Relaxed structures from a DFT study of gaseous Cu(nacnac)(NCMe); name: (acetonitrile)(N,N'-dimethyl-2,4-pentanediiminato)copper

They can include metastable forms and fragments. An ion may have rearranged or come apart. Learned potentials proposed many of the starting structures.

The neutral form of Cu(nacnac)(NCMe) (9 C, 1 Cu, 16 H and 3 N atoms, singlet), relaxed in ωB97X-D3(BJ):
29
pbc="F F F"
Cu -1.119 0.408 -0.092
C 3.117 0.56 -0.309
C 1.684 0.106 -0.1
N 0.698 0.964 -0.342
C 1.055 2.299 -0.802
C 1.518 -1.218 0.346
C 0.326 -1.932 0.627
C 0.495 -3.365 1.093
N -0.883 -1.429 0.504
C -2.034 -2.262 0.82
H 3.355 1.424 0.332
H 3.823 -0.246 -0.076
H 3.283 0.875 -1.351
H 1.592 2.287 -1.768
H 1.688 2.844 -0.079
H 0.145 2.893 -0.946
H 2.442 -1.778 0.495
H -0.014 -4.062 0.408
H 1.554 -3.645 1.148
H 0.045 -3.508 2.088
H -2.951 -1.681 0.659
H -2.087 -3.162 0.181
H -2.028 -2.601 1.871
C -2.533 3.164 -0.937
C -2.525 1.758 -0.48
N -3.052 0.752 -0.133
H -3.57 3.521 -1.02
H -2.038 3.241 -1.915
H -1.985 3.792 -0.222

The cation of Cu(nacnac)(NCMe) (9 C, 1 Cu, 16 H and 3 N atoms, charge +1, doublet), relaxed in ωB97X-D3(BJ):
29
pbc="F F F"
Cu -0.737 0.566 -0.005
C 3.596 0.338 -0.335
C 2.129 0.014 -0.172
N 1.22 0.947 -0.195
C 1.649 2.329 -0.381
C 1.791 -1.377 0.011
C 0.533 -2.057 0.21
C 0.596 -3.557 0.382
N -0.6 -1.415 0.243
C -1.825 -2.18 0.455
H 3.932 1.02 0.461
H 4.218 -0.565 -0.299
H 3.777 0.844 -1.295
H 2.167 2.455 -1.346
H 2.341 2.641 0.418
H 0.773 2.989 -0.365
H 2.656 -2.045 0.004
H -0.007 -4.061 -0.39
H 1.624 -3.932 0.314
H 0.185 -3.853 1.36
H -2.682 -1.498 0.476
H -1.977 -2.914 -0.354
H -1.788 -2.732 1.409
C -4.321 3.307 -0.113
C -3.16 2.422 -0.08
N -2.25 1.726 -0.053
H -4.699 3.452 0.909
H -5.109 2.857 -0.733
H -4.033 4.28 -0.537

The anion of Cu(nacnac)(NCMe) (9 C, 1 Cu, 16 H and 3 N atoms, charge -1, doublet), relaxed in ωB97X-D3(BJ):
29
pbc="F F F"
Cu -1.083 0.557 -0.164
C 3.29 0.579 -0.115
C 1.832 0.146 -0.008
N 0.878 1.016 -0.27
C 1.252 2.366 -0.654
C 1.621 -1.201 0.376
C 0.393 -1.899 0.563
C 0.518 -3.358 0.984
N -0.793 -1.37 0.398
C -1.977 -2.183 0.62
H 3.504 1.417 0.568
H 3.968 -0.249 0.132
H 3.525 0.927 -1.134
H 1.855 2.401 -1.584
H 1.831 2.895 0.13
H 0.337 2.947 -0.835
H 2.526 -1.787 0.555
H 0.033 -4.021 0.249
H 1.571 -3.657 1.081
H 0.017 -3.531 1.951
H -2.866 -1.562 0.437
H -2.025 -3.058 -0.058
H -2.039 -2.569 1.658
C -2.882 2.945 -0.958
C -2.821 1.491 -0.46
N -3.829 0.824 -0.215
H -3.924 3.3 -1.077
H -2.357 3.031 -1.925
H -2.356 3.604 -0.246
